Simulation summary

Ta2N (space group P-31m), La on Ta's site
functional: RPBE on r²SCAN geometries
remark: not checked against measurements
La impurity formation energy, referenced to bulk La and bulk Ta: 2.85 eV

an extra Ir atom in amorphous ZnSnO3, charge -1, Fermi level at mid-gap, mean over cells' lowest sites
functional: r²SCAN+rVV10 on r²SCAN geometries
remark: not checked against measurements; a learned potential made the glass; charge or spin leaves the guest in some cells
E$_{sol}$ vs. bulk Ir: 3.43 eV
solution energy relative to a free iridium atom: -4.15 eV

hexagonal Al1 C1 V2 (space group No. 194), yttrium substituting for vanadium
functional: DFT-r2SCAN
remark: not checked against measurements
Y impurity formation energy, referenced to bulk Y and bulk V: 2.43 eV

orthorhombic Si2 Ti1 (space group No. 63), iodine trapped by the silicon vacancy, lowest-energy Si site, I coordinated by 4 Ti and 8 Si, vacancy formation energy included, I from HI releasing H$_2$, Si referenced to the pure element
functional: PBEsol on rescaled r²SCAN geometries
remark: not checked against measurements
heat of solution without zero-point correction: 3.94 eV
solution energy with zero-point vibrational energy (ZPVE) evaluated at the r2SCAN level: 3.96 eV

orthorhombic Ir1 Si1 (space group No. 62), rhenium interstitial
functional: optB86b-vdW on r²SCAN geometries
remark: not checked against measurements
Re defect formation energy (reference: elemental bulk Re): 2.77 eV

hexagonal B2 Hf1 (space group No. 191), rhodium interstitial
functional: optB86b-vdW on r²SCAN geometries
remark: not checked against measurements; may not be converged with the cell's size; it pushes an atom of B off its site
Rh defect formation energy (reference: elemental bulk Rh): 8.12 eV

hexagonal N1 Ta1 (space group No. 189), carbon trapped by the tantalum vacancy, the lowest of the inequivalent Ta sites, C next to 1 N, host N displaced off the lattice sites, including the vacancy's formation, C taken from diamond, removed Ta referred to the pure element
functional: DFT-r2SCAN
remark: not checked against measurements; a site further from the vacancy may bind it more
heat of solution without zero-point correction: 5.91 eV

orthorhombic Ni2 Si1 (space group No. 62), molybdenum substituting for silicon, chemical-potential range limited by precipitation of the pure elements or by vacancies forming spontaneously, without other compounds as competing phases
functional: DFT-r2SCAN
remark: not checked against measurements
defect formation energy of dissolved Mo, Ni-rich chemical potentials, bulk Mo reference: 1.30 eV
defect formation energy of dissolved Mo, Si-rich chemical potentials, bulk Mo reference: 2.88 eV

hexagonal Al1 N1 Ti2 (space group No. 194), indium interstitial
functional: DFT-r2SCAN
remark: not checked against measurements; it pushes an atom of Al off its site
In defect formation energy (reference: elemental bulk In): 2.52 eV

cubic C1 Zr1 (space group No. 225), germanium interstitial
functional: optB86b-vdW on r²SCAN geometries
remark: not checked against measurements; it pushes an atom of C off its site
Ge defect formation energy (reference: elemental bulk Ge): 5.56 eV

ScAl (space group Pm-3m), Ir on Al's site, rich limits set by the pure elements or spontaneous vacancies, ignoring other compounds
functional: PBEsol on r²SCAN geometries
remark: not checked against measurements
defect formation energy of dissolved Ir, Sc-rich chemical potentials, bulk Ir reference: -2.01 eV
defect formation energy of dissolved Ir, Al-rich chemical potentials, bulk Ir reference: -1.07 eV

MoP (space group P-6m2), Ni on Mo's site, rich limits set by the pure elements or spontaneous vacancies, ignoring other compounds
functional: optB86b-vdW on r²SCAN geometries
remark: not checked against measurements
defect formation energy of dissolved Ni, Mo-rich chemical potentials, bulk Ni reference: 1.52 eV
defect formation energy of dissolved Ni, P-rich chemical potentials, bulk Ni reference: 0.15 eV

MoSi2 (space group I4/mmm), Mg on Si's site
functional: optB86b-vdW on r²SCAN geometries
remark: not checked against measurements; may not be converged with the cell's size
Mg impurity formation energy, referenced to bulk Mg and bulk Si: 1.18 eV

an extra Fe atom in hydrogenated amorphous silicon nitride (SiN:H) with 20% H, charge 0, mean over cells' lowest sites
functional: r²SCAN+rVV10 on r²SCAN geometries
remark: not checked against measurements; the glass is a bond-switching model; the glass settled further in some cells; the guest binds to a flaw of the glass in some cells
E$_{sol}$ vs. bulk Fe: 1.33 eV
solution energy relative to a free iron atom: -3.56 eV

excess Al atom in non-crystalline GeSe, charge q = +1, E$_F$ − E$_{VBM}$ = E$_g$/2, mean of the per-cell minimum-energy sites
functional: PBEsol on r²SCAN geometries
remark: not checked against measurements; a learned potential made the glass
E$_{sol}$ vs. bulk Al: -0.92 eV
solution energy relative to a free aluminum atom: -4.73 eV

excess Al atom in non-crystalline GeS$_2$, charge q = +1, E$_F$ − E$_{VBM}$ = E$_g$/2, mean of the per-cell minimum-energy sites
functional: PBEsol on r²SCAN geometries
remark: not checked against measurements; a learned potential made the glass; the guest binds to a flaw of the glass in some cells
E$_{sol}$ vs. bulk Al: -2.10 eV
solution energy relative to a free aluminum atom: -5.91 eV